transition-state theory on rev-vdW-DF2//r2SCAN+rVV10 gives the reaction [C5H14NSi]* + HfCp2Me2 → Me* + [C5H14NSi]Hf(C5H5)2Me* (HfCp2Me2 = bis(cyclopentadienyl)dimethylhafnium) at a full inhibitor layer of (dimethylamino)trimethylsilane (bound by SiMe3(NMe2) → SiC5H14N* + ½ H2; 1.9 per nm²) on bare Ru(0001) (1.57 nm² cell, gas at 10 Pa) (remark: not checked against measurements; from a constrained structure, not a true saddle; with estimated vibrations) a common logarithm of the forward reaction rate coefficient (per second, from the adsorbed state) at 250 °C of 0.7.

transition-state theory on rev-vdW-DF2//r2SCAN+rVV10 predicts that the reaction O-H* + Hf(NMe2)4 → O-Hf(NMe2)3* + HNMe2 (Hf(NMe2)4 = tetrakis(dimethylamido)hafnium) at a full inhibitor layer of p-toluidine (bound by toluidine + OH* → C7H8N* + H2O; 4.2 per nm²) on a-HfO2 with a surface OH coverage of 6.7 per nm² (10 Pa gas pressure, 1.19 nm² cell) (remark: not checked against measurements; from a constrained structure, not a true saddle; one patch of a glass that a learned potential made; with estimated vibrations) has a common logarithm of the forward reaction rate coefficient (per second, from the adsorbed state) at 250 °C of -48.5.

transition-state theory on ωB97M-V//r2SCAN+rVV10 predicts that the reaction N-H* + HfCl4 → N-HfCl3* + HCl at a full inhibitor layer of octylphosphonic acid (bound by OctPO3H2 + NH2* → PC8H18O3* + NH3; 4.3 per nm²), less one molecule per cell, on amorphous Si3N4, surface groups: 4.3 NH2/nm² + 4.3 NH/nm² (10 Pa gas pressure, 1.16 nm² cell) (remark: not checked against measurements; its edge-sharing tetrahedra may be unusually reactive; one patch of a glass that a learned potential made; the reference layer relaxed to a lower form; the slab has a lower form; with estimated vibrations) has a common logarithm of the forward reaction rate coefficient (per second, from the adsorbed state) at 250 °C of -0.7.

transition-state theory on optB88-vdW//r2SCAN+rVV10 predicts that the reaction [C4H7O2]* + Ru(EtCp)2 → EtCp* + [C4H7O2]Ru(EtCp)* (Ru(EtCp)2 = bis(ethylcyclopentadienyl)ruthenium) at a full inhibitor layer of butanoic acid (bound by nPrCOOH → C4H7O2* + ½ H2; 6.1 per nm²) on bare Cu(111) surface (10 Pa gas pressure, 1.48 nm² cell) (remark: not checked against measurements; a surface atom is drawn up, over an unknown barrier; from a constrained structure, not a true saddle; with estimated vibrations) has a common logarithm of the forward reaction rate coefficient (per second, from the adsorbed state) at 250 °C of -53.2.

transition-state theory on optB88-vdW//r2SCAN+rVV10 predicts that the reaction [C5H4N]* + Mo(cht)(CO)3 → [C5H4N]Mo(cht)(CO)2* + CO (Mo(cht)(CO)3 = tricarbonyl(cycloheptatriene)molybdenum) at a full inhibitor layer of pyridine (bound by pyridine → C5H4N* + ½ H2; 4.5 per nm²) on bare TiN(100) surface (10 Pa gas pressure, 1.78 nm² cell) (remark: not checked against measurements; from a constrained structure, not a true saddle; its electronic state is in doubt; with estimated vibrations) has a common logarithm of the forward reaction rate coefficient (per second, from the adsorbed state) at 250 °C of -44.1.

transition-state theory on optB88-vdW//r2SCAN+rVV10 gives the reaction Ru(C6H6)(chd·H)* + H2 → RuH(C6H6)* + chd·H2 on amorphous MoO3 with 4.1 OH per nm² (a model of molybdenum's native oxide), carrying the product of O-H* + Ru(C6H6)(chd) → O-Ru(C6H6)(chd·H)* (10 Pa gas pressure, 1.46 nm² cell) (remark: not checked against measurements; a lower path may exist; one patch of a glass that a learned potential made; the precursor's own reaction is doubtful; with estimated vibrations) a common logarithm of the forward reaction rate coefficient (per second, from the adsorbed state) at 250 °C of -4.4.

transition-state theory on ωB97M-V//r2SCAN+rVV10 gives the reaction AlHMe2 → AlC2H6* + H* (AlHMe2 = hydridodimethylaluminium) on a-SiO2 with a surface OH coverage of 4.1 per nm² (10 Pa gas pressure, 1.45 nm² cell) (remark: r2SCAN+rVV10 missed its lab check on sticking probabilities; one patch of a glass that a learned potential made; the slab has a lower form; with estimated vibrations) a common logarithm of the forward reaction rate coefficient (per second, from the adsorbed state) at 250 °C of 2.4.

transition-state theory on optB88-vdW//r2SCAN+rVV10 predicts that the reaction MoOCl3* + H2 → MoHCl3(OH)* on hydroxylated monoclinic ZrO2(-111), with 4.5 bridging OH per nm², carrying the product of O-H* + MoOCl4 → O-MoOCl3* + HCl (1.33 nm² cell, gas at 10 Pa) (remark: not checked against measurements; with estimated vibrations) has a common logarithm of the forward reaction rate coefficient (per second, from the adsorbed state) at 250 °C of -8.0.

transition-state theory on rev-vdW-DF2//r2SCAN+rVV10 predicts that the reaction Hf(NMe2)4 → C8H23HfN4* + H* (by C-H scission; Hf(NMe2)4 = tetrakis(dimethylamido)hafnium) at a full inhibitor layer of (dimethylamino)trimethylsilane (bound by SiMe3(NMe2) → SiC5H14N* + H*; 2.7 per nm²) on bare CoSi2(111), ending in a Si-Co-Si trilayer (1.10 nm² cell, gas at 10 Pa) (remark: not checked against measurements; from a constrained structure, not a true saddle; with estimated vibrations) has a common logarithm of the forward reaction rate coefficient (per second, from the adsorbed state) at 250 °C of -32.5.

transition-state theory on rev-vdW-DF2//r2SCAN+rVV10 gives the reaction [C6H12BO2]* + HfCl4 → Cl* + [C6H12BO2]HfCl3* at a full inhibitor layer of pinacolborane (bound by HBpin → BC6H12O2* + ½ H2; 2.7 per nm²) on bare W(110) surface (10 Pa gas pressure, 1.48 nm² cell) (remark: not checked against measurements; from a constrained structure, not a true saddle; the top may be a constrained point on the way into the layer; with estimated vibrations) a common logarithm of the forward reaction rate coefficient (per second, from the adsorbed state) at 250 °C of -10.1.

transition-state theory on optB88-vdW//r2SCAN+rVV10 gives the reaction Ru(C6H6)(chd·H)* + H2 → RuH(C6H6)* + chd·H2 on amorphous Al2O3 (7.2 OH per nm²) after chemisorption of Ru(C6H6)(chd) as O-Ru(C6H6)(chd·H)* at O-H* sites, with no ligand released (10 Pa gas pressure, 1.11 nm² cell) (remark: not checked against measurements; a higher saddle may lie on the way; a lower path may exist; one patch of a glass that a learned potential made; the slab has a lower form) a common logarithm of the forward reaction rate coefficient (per second, from the adsorbed state) at 250 °C of 4.2.

transition-state theory on rev-vdW-DF2//r2SCAN+rVV10 gives the reaction Hf(NEtMe)4 → C12H31HfN4* + H* (by C-H scission, with the H going to the surface's N; Hf(NEtMe)4 = tetrakis(ethylmethylamido)hafnium) on bare cubic TaN(100), distorted (1.54 nm² cell, gas at 10 Pa) (remark: this method missed its lab check on sticking probabilities; a structure isn't fully relaxed; its electronic state is in doubt; the ideal slab's distortion is peculiar to this cell; with estimated vibrations) a common logarithm of the forward reaction rate coefficient (per second, from the adsorbed state) at 250 °C of 3.8.

transition-state theory on optB88-vdW//r2SCAN+rVV10 gives the reaction O-[C3H9Si]* + Hf(NMe2)4 → O-Hf(NMe2)3* + [C3H9Si]NMe2 (Hf(NMe2)4 = tetrakis(dimethylamido)hafnium) at a full inhibitor layer of (dimethylamino)trimethylsilane (bound by SiMe3(NMe2) + H* → SiC3H9* + C2H7N; 3.3 per nm²), less one molecule per cell, on Si0.5Ge0.5(100) surface in which each Si–Ge dimer has OH on Si and H on Ge, with the OH alternating between the two sides of the row (10 Pa gas pressure, 1.22 nm² cell) (remark: not checked against measurements; from a constrained structure, not a true saddle; one random arrangement of the alloy; with estimated vibrations) a common logarithm of the forward reaction rate coefficient (per second, from the adsorbed state) at 250 °C of -15.1.

transition-state theory on HSE06-D3(BJ)//r2SCAN+rVV10 predicts that the reaction MoOCl3* + H2 → MoHCl3(OH)* on amorphous Ta2O5 at 4.7 OH per nm² with surface O-MoOCl3* formed via O-H* + MoOCl4 → O-MoOCl3* + HCl (10 Pa gas pressure, 1.27 nm² cell) (remark: not checked against measurements; one patch of a glass that a learned potential made; the precursor's own reaction is doubtful; the slab has a lower form; with estimated vibrations) has a common logarithm of the forward reaction rate coefficient (per second, from the adsorbed state) at 250 °C of -9.1.